Crystal & Case & Functional & Remark & Isotropic HFCC (115In) of the atom with the largest spin population, charge state +2 [MHz] \\
\hline
As vacancy near the pseudomorphic In$_{0.5}$Al$_{0.5}$As/In$_{0.5}$Ga$_{0.5}$As(001) interface & 9.5 Å into the In0.5Ga0.5As from interface 2, at a site bonded to 2 Ga + 2 In & DFT-HSE06 & one site in one model; this method missed its lab check & 397.6 \\